DFT results

Q: What does DFT (LDA) give for a two-dimensional crystal of ordered WTe1.5S0.5 (+1.5% in-plane biaxial strain) (remark: doubtful)?
A: The ionization potential is 5.28 eV.

Task: estimate the DFT-PBEsol result for ilmenite-type LiAsO3.
Answer: lattice constant a 4.846 Å, lattice constant c 14.22 Å, density 4.472 g/cm³, mean distance to the nearest neighbour 1.871 Å, shortest distance from As to its first shell of neighbours 1.839 Å and longest distance from As to its first shell of neighbours 1.870 Å
In experiments on it, a = 4.808, c = 14.21 Å (trigonal). In experiments on LiAsO3 (C2/c), the density is 3.66 g/cm³ (single crystal, pycnometry).